the silyl-transfer reaction SiH3N(CH3)2 + SiH2Cl2 → CH3N(CH3)SiH2SiHCl2 + H2 in the gas phase was studied in PW6B95-D3(BJ)//ωB97X-D3(BJ) (remark: not checked against measurements), where its activation enthalpy at 298 K (from separated reactants, singlet path) equals 205.8 kJ/mol. Within optB88-vdW//PBE0-D3(BJ), the gas-phase reaction SiCl2I2 → SiCl2 + I2 (remark: the same calculation in ωB97M-V missed its lab check on main-group barriers) is found to have an activation enthalpy at 298 K (one step) of 253.4 kJ/mol. Within ωB97M(2)//ωB97M-V, the gas-phase reaction GaH2(NEt2) → GaH2(NHEt) + C2H4 (remark: not checked against measurements) is found to have an activation enthalpy at 298 K (one step) of 301.0 kJ/mol. the gas-phase reaction HfI4 + Si(CH3)(OSiH3)3 → Hf(CH3)I3 + SiI(OSiH3)3 (second reactant: a molecular model of a methyl; surface modeled: a low-k organosilicate) was studied in PW6B95-D3(BJ)//ωB97X-D3(BJ) (remark: not checked against measurements; another of the model's groups binds in the highest saddle, which may lie too low), where its activation enthalpy at 298 K (from separated reactants, singlet path) equals 113.9 kJ/mol. Within r²SCAN-D4//PBE0-D3(BJ), the gas-phase reaction GaH2(NEt2) → GaH3 + EtN=CHMe (remark: not checked against measurements; the saddle lies below the separated products) is found to have an activation enthalpy at 298 K (one step) of 122.2 kJ/mol. the gas-phase reaction Zr(NEtMe)4 + H2S → Zr(NEtMe)3(SH) + HNEtMe was studied in PBE0-D3(BJ) (remark: not checked against measurements; the barrier from the reactants' complex may be much higher), where its activation enthalpy at 298 K (one step, from separated reactants) equals -9.3 kJ/mol and its activation entropy at 298 K and 1 bar (one step, from separated reactants) equals -169 J/(mol K). the gas-phase reaction Nb(NtBu)(NEt2)3 + NH3 → Nb(NtBu)(NH2)(NEt2)2 + HNEt2 was studied in ωB97M-V//PBE0-D3(BJ) (remark: not checked against measurements; the barrier from the reactants' complex may be much higher), where its activation enthalpy at 298 K (one step, from separated reactants) equals 32.5 kJ/mol, its Gibbs energy of activation at 298 K and 1 bar (one step, from separated reactants) equals 86 kJ/mol, its Gibbs energy of activation at 500 K and 1 bar (one step, from separated reactants) equals 120 kJ/mol and its Gibbs energy of activation at 700 K and 1 bar (one step, from separated reactants) equals 153 kJ/mol. Within CCSD(T)//PBE0-D3(BJ), the gas-phase reaction AlH3(NMe3) → AlH(NMe3) + H2 (remark: not checked against measurements) is found to have an activation enthalpy at 298 K (one step) of 268.7 kJ/mol. the gas-phase reaction Rh(iPr-amd)(C2H4)2 + NH3 → Rh(NH2)(C2H4)2 + HiPr-amd (iPr-amd: N,N'-diisopropylacetamidinato) was studied in ωB97M-V//PBE0-D3(BJ) (remark: not checked against measurements; the saddle lies below the separated products; the barrier from the reactants' complex may be much higher), where its activation enthalpy at 298 K (one step, from separated reactants) equals 8.1 kJ/mol, its Gibbs energy of activation at 298 K and 1 bar (one step, from separated reactants) equals 58 kJ/mol, its Gibbs energy of activation at 500 K and 1 bar (one step, from separated reactants) equals 91 kJ/mol and its Gibbs energy of activation at 700 K and 1 bar (one step, from separated reactants) equals 124 kJ/mol. the silyl-transfer reaction Ti(CH3)Cl3 + SiH4 → Ti(SiH3)Cl3 + CH4 in the gas phase was studied in r²SCAN-D4//ωB97X-D3(BJ) (remark: not checked against measurements), where its activation enthalpy at 298 K (from separated reactants, singlet path) equals 107.0 kJ/mol. Within r²SCAN-D4//ωB97X-D3(BJ), the protonolysis reaction SiHCl3(g) + HN(CH3)2(g) → SiCl3N(CH3)2(g) + H2(g) (remark: the same calculation in ωB97M-V missed its lab check on activation energies) is found to have an activation enthalpy at 298 K (from separated reactants, singlet path) of 105.3 kJ/mol. Within PW6B95-D3(BJ)//ωB97X-D3(BJ), the gas-phase reaction HfCl4 + SiF(OSiH3)3 → HfCl3F + SiCl(OSiH3)3 (second reactant: a molecular model of a fluoride; surface modeled: silica) (remark: not checked against measurements; the saddle lies below the separated products; another of the model's groups binds in the highest saddle, which may lie too low) is found to have an activation enthalpy at 298 K (from separated reactants, singlet path) of 29.1 kJ/mol. Within CCSD(T)//PBE0-D3(BJ), the gas-phase reaction TiBr4 + HF → TiFBr3 + HBr (remark: not checked against measurements; the barrier from the reactants' complex may be much higher) is found to have an activation enthalpy at 298 K (one step, from separated reactants) of 43.7 kJ/mol. Within optB88-vdW//PBE0-D3(BJ), the gas-phase reaction Al(MeCp)I2 → AlHI2 + cyclo[C(CH2)CHCHCHCH] (remark: the same calculation in ωB97M-V missed its lab check on main-group barriers; the saddle lies below the separated products; a bond opens before this saddle, over an unknown barrier) is found to have an activation enthalpy at 298 K (one step) of 162.3 kJ/mol. the gas-phase ligand exchange Si(CH3)3(N(CH3)2) + AlH3 → SiH(CH3)3 + AlH2(N(CH3)2) was studied in r²SCAN-D4//ωB97X-D3(BJ) (remark: not checked against measurements), where its activation enthalpy at 298 K (from separated reactants, singlet path) equals -27.3 kJ/mol. Within ωB97M-V//PBE0-D3(BJ), the gas-phase reaction W(OEt)6 + NH3 → W(NH2)(OEt)5 + EtOH (remark: not checked against measurements; the barrier from the reactants' complex may be much higher) is found to have an activation enthalpy at 298 K (one step, from separated reactants) of 102.9 kJ/mol, a Gibbs energy of activation at 298 K and 1 bar (one step, from separated reactants) of 155 kJ/mol, a Gibbs energy of activation at 500 K and 1 bar (one step, from separated reactants) of 189 kJ/mol and a Gibbs energy of activation at 700 K and 1 bar (one step, from separated reactants) of 222 kJ/mol. the gas-phase reaction La(OtBu)3 + NH3 → La(NH2)(OtBu)2 + tBuOH was studied in r²SCAN-D4//PBE0-D3(BJ) (remark: not checked against measurements; the saddle lies below the separated products; the reactants first form a complex; the barrier from the reactants' complex may be much higher), where its activation enthalpy at 298 K (one step, from separated reactants) equals -6.4 kJ/mol. Within rev-vdW-DF2//PBE0-D3(BJ), the gas-phase reaction CoCp2 → Co + [CH]1[CH][CH][CH]([CH]2[CH][CH][CH][CH]2)[CH]1 (remark: the same calculation in ωB97M-V missed its lab check on main-group barriers; the saddle lies below the separated products; a ground state's spin is unsure; a bond opens before this saddle, over an unknown barrier; the products need a change of spin) is found to have an activation enthalpy at 298 K (one step) of 253.4 kJ/mol. the gas-phase reaction SiBr(CH3)3 → Si(CH2)(CH3)2 + HBr was studied in RPBE//PBE0-D3(BJ) (remark: the same calculation in ωB97M-V missed its lab check on main-group barriers; the saddle lies below the separated products), where its activation enthalpy at 298 K (one step) equals 260.3 kJ/mol. Within ωB97M-V//ωB97X-D3(BJ), the gas-phase protolysis Al(CH3CH(CH3)O)(CH3)2 + HCl → Al(CH3CH(CH3)O)(CH3)Cl + CH4 (remark: this method missed its lab check on activation energies) is found to have an activation enthalpy at 298 K (from separated reactants, singlet path) of 7.6 kJ/mol. Within PW6B95-D3(BJ)//ωB97X-D3(BJ), the gas-phase silylation Rh(acac)3 + SiH4 → Rh(SiH3)(acac)2 + Hacac (Hacac: acetylacetone (enol), acac: acetylacetonate) (remark: not checked against measurements; part of the path wasn't followed, so the barrier may be higher) is found to have an activation enthalpy at 298 K (from separated reactants, singlet path) of 115.0 kJ/mol. the gas-phase reaction ZnMe(NHMe) → ZnHMe + HN=CH2 was studied in ωB97M(2)//PBE0-D3(BJ) (remark: not checked against measurements), where its activation enthalpy at 298 K (one step) equals 180.4 kJ/mol. Within PBE0-D3(BJ)//ωB97X-D3(BJ), the gas-phase reaction Si(CH3)3(OCH3) + HOSiH2OSiH2OH → Si(CH3)3(OSiH2OSiH2OH) + CH3OH (second reactant: a molecular model of a pair of neighbouring silanols; surface modeled: silica) (remark: not checked against measurements; a proton relay through the neighboring OH wasn't searched, and can be far lower) is found to have an activation enthalpy at 298 K (from separated reactants, singlet path) of 86.2 kJ/mol. Within CCSD(T)//PBE0-D3(BJ), the gas-phase reaction GeCl3(NMe2) → GeHCl3 + MeN=CH2 (remark: not checked against measurements) is found to have an activation enthalpy at 298 K (one step) of 313.3 kJ/mol.